Computed values

DFT-PBE predicts that L11 PtCu [R-3m] (+2% biaxial strain in the (0001) plane) has a mean Fermi speed of 6.509 10⁵ m/s.

DFT-PBE predicts that AlAg [P-3m1] (remark: doubtful) has a mean Fermi speed of 7.056 10⁵ m/s.

DFT-PBE predicts that AgCu2Al [P-6m2] (on the lattice of AgCu2Sn) (remark: doubtful) has a mean Fermi speed of 9.309 10⁵ m/s.

DFT (LDA) predicts that AuGa [P4/nmm] (remark: doubtful) has a mean Fermi speed of 8.455 10⁵ m/s.

PBE+SOC gives L12 Pt3Ag [Pm-3m] a mean Fermi speed of 3.770 10⁵ m/s.

DFT (LDA) gives L12 Cu3Au (P = 8 GPa) (remark: doubtful) a mean Fermi speed of 8.454 10⁵ m/s.

DFT-PBEsol predicts that CrB-type CaSi [Cmcm] (P = 2 GPa) (remark: doubtful) has a mean Fermi speed of 3.449 10⁵ m/s.

AM05 predicts that TaTiMo [P3m1] (on the lattice of TaWMo) (remark: doubtful) has a mean Fermi speed of 3.188 10⁵ m/s.

DFT-PBEsol gives SnPdAu2 [P-6m2] (remark: doubtful) a mean Fermi speed of 6.869 10⁵ m/s.

DFT-r2SCAN predicts that CsAu2 [P6/mmm] (remark: doubtful) has a mean Fermi speed of 9.848 10⁵ m/s.

DFT-PBE predicts that CuRuTi2 [P4mm] has a mean Fermi speed of 2.757 10⁵ m/s.

revPBE gives epsilon-TiH2 [I4/mmm] (remark: doubtful) a mean Fermi speed of 2.435 10⁵ m/s.

PBE+rVV10L gives hexagonal close-packed Re (remark: doubtful) a mean Fermi speed of 5.024 10⁵ m/s.

WC predicts that Al3Ti [P4/mmm] (using the CoAl3 cell parameters) (remark: doubtful) has a mean Fermi speed of 3.700 10⁵ m/s.

BLYP gives CaGe [Cmcm] (remark: doubtful) a mean Fermi speed of 3.930 10⁵ m/s.

DFT-r2SCAN gives hcp Mg [P63/mmc] (remark: doubtful) a mean Fermi speed of 9.238 10⁵ m/s.

DFT-PBEsol predicts that Lu [P63/mmc] has a mean Fermi speed of 3.168 10⁵ m/s, a Drude plasma energy ħω_p averaged over directions of 4.405 eV, a basal-plane Drude plasma energy ħω_p of 3.735 eV, a Drude plasma energy ħω_p along the c axis of 5.505 eV, a direction-averaged ρλ of 9.383 10⁻¹⁶ Ω m² and a resistivity–mean free path product in the basal plane of 13.43 10⁻¹⁶ Ω m².

r2SCAN+D3(BJ) gives Pb3La [Pm-3m] (remark: doubtful) a mean Fermi speed of 5.528 10⁵ m/s.

DFT-r2SCAN gives Ag2TaTi [P-6m2] (remark: doubtful) a mean Fermi speed of 2.991 10⁵ m/s.

RPBE predicts that B2 AlIr has a mean Fermi speed of 3.811 10⁵ m/s, a Voigt–Reuss–Hill shear modulus of 91.89 GPa, a modulus of elasticity (Hill average) of 242.9 GPa, an elastic constant C11 of 299.7 GPa, an elastic constant C12 of 190.9 GPa and an elastic constant C44 of 130.6 GPa.

r2SCAN+SOC gives ZrTaCu2 [P-6m2] (remark: doubtful) a mean Fermi speed of 3.297 10⁵ m/s.

DFT (LDA) gives WMoGe [P3m1] a mean Fermi speed of 3.125 10⁵ m/s.

DFT-PBEsol predicts that NiAs-type NiS (remark: doubtful) has a mean Fermi speed of 3.397 10⁵ m/s.

revPBE gives nickeline (NiAs) (remark: doubtful) a mean Fermi speed of 5.049 10⁵ m/s.

DFT (LDA) gives CrB-type ScSi [Cmcm] (remark: doubtful) a mean Fermi speed of 4.219 10⁵ m/s.

DFT-PBEsol gives TiOs [Pm-3m] (on the lattice of HfOs) (remark: doubtful) a mean Fermi speed of 5.049 10⁵ m/s.

RPBE gives Al2Cu [P-3m1] (remark: doubtful) a mean Fermi speed of 9.564 10⁵ m/s.

DFT (LDA) predicts that Ag has a mean Fermi speed of 14.31 10⁵ m/s.

rVV10 gives InAg2Au [P3m1] (remark: doubtful) a mean Fermi speed of 10.82 10⁵ m/s.

DFT-PBEsol gives alpha′-Ag3In [Pm-3m] a mean Fermi speed of 12.21 10⁵ m/s, a Drude plasma energy ħω_p averaged over directions of 8.450 eV and a direction-averaged ρλ of 9.006 10⁻¹⁶ Ω m².

AM05 gives InPd2Au [P-3m1] (using the AuAg2In cell parameters) (remark: doubtful) a mean Fermi speed of 5.509 10⁵ m/s.

DFT (LDA) predicts that IrNb [Pmma] (using the WIr cell parameters) (remark: doubtful) has a mean Fermi speed of 4.558 10⁵ m/s.